{"compound": "Ti2PSb", "space_group": "P63/mmc", "system": "Ge substituting for Sb, 1 in 8", "method": "PBEsol+SOC", "substitution energy [eV]": 0.43}